Simulation summary

r2SCAN gives Ge replacing Bi (GeBi) (site 2 of 2) in Sr2Bi2O5 (#11) (1-in-8 replacement) a calculated widest gap near the Fermi level of 1.138 eV and a calculated gap between filled and empty levels of 1.138 eV.
HSE06 predicts that ordered Hg0.2Zn0.8S (#82) has a calculated widest gap near the Fermi level of 2.593 eV and a calculated gap between filled and empty levels of 2.593 eV.
HSE06 predicts that Cd5HgSbSe5 (#146) (well-separated dopants) has a calculated widest gap near the Fermi level of 0.709 eV and a calculated gap between filled and empty levels of 0.000 eV.
HSEsol gives a neutral Se-site vacancy (VSe) (next to 1 Pd and 2 Sn) in PdSnSe4 (#12) (36-atom simulation cell) a calculated widest gap near the Fermi level of 0.448 eV and a calculated gap between filled and empty levels of 0.448 eV.
r2SCAN gives a neutral N-site vacancy (VN) (site 2 of 4) in Ba2NbN3 (#15) (24-atom simulation cell) (remark: doubtful: the moment doesn't fit the electron count, so bands are partly filled on this k-mesh) a calculated widest gap near the Fermi level of 0.801 eV and a calculated gap between filled and empty levels of 0.000 eV.
DD-r²SCANH gives a neutral Co-site vacancy (VCo) in CoI3 (#12) (32-atom simulation cell) a calculated widest gap near the Fermi level of 0.840 eV and a largest spin moment on one atom of 0.160 μB.
r2SCAN predicts that Se replacing Cl (SeCl) in a sheet of Li2HfCl6 (1-in-24 replacement) has a calculated widest gap near the Fermi level of 2.326 eV and a calculated gap between filled and empty levels of 0.848 eV.
r2SCAN gives Ni2SiO4 (Fd-3m) a calculated widest gap near the Fermi level of 2.401 eV and a calculated gap between filled and empty levels of 2.401 eV.
HSE06 predicts that a neutral Rb-site vacancy (VRb) (site 3 of 3) in FrRb3Te2 (#115) (24-atom simulation cell) has a calculated widest gap near the Fermi level of 2.075 eV, a net spin moment of the cell of 1 μB and a largest spin moment on one atom of 0.185 μB.
rVV10 predicts that F replacing O (FO) (site 2 of 3) in Sn5O6 (#14) (1-in-24 replacement) (remark: doubtful: the moment doesn't fit the electron count, so bands are partly filled on this k-mesh) has a calculated widest gap near the Fermi level of 1.105 eV and a calculated gap between filled and empty levels of 0.000 eV.
RS-DDH predicts that Be replacing N (BeN) in AgNCO (#11) (1-in-12 replacement) (remark: doubtful) has a calculated widest gap near the Fermi level of 2.268 eV.
HSE06 gives a neutral S-site vacancy (VS) in a sheet of GeS (32-atom simulation cell) a calculated widest gap near the Fermi level of 1.773 eV and a calculated gap between filled and empty levels of 1.773 eV.